DFT results

r2SCAN+rVV10 gives the reaction O-H* + Ta(NMe2)5 → O-Ta(NMe2)4* + HNMe2 (first ligand exchange) on hydroxylated monoclinic ZrO2(-111) with 2.3 terminal OH, 2.3 bridging OH and 2.3 H2O per nm² (1.33 nm² surface cell) a bond distance of the new Ta-O bond in the product state of 2.17 angstrom.